At the PBE level, Ti₃CN₂ [No. 164] shows a lowest zone-center optical phonon frequency (negative if imaginary) of 168.0 1/cm.
According to PBE, dwornikite (H₂NiSO₅) has a magnetic moment per atom of 0.2 μ_B/atom.
According to PBE, InGaNAs [No. 160] has a volume of 20 Å3/atom.
At the LDA level, a (100)-oriented Ca₂Au₂Pb surface [No. 127] (slab thickness = 3.9 Å) shows a mean nearest-neighbour distance of 2.890 Å, a film thickness t from the outermost nuclear positions of 2.237 Å and a shortest interatomic distance of 2.862 Å.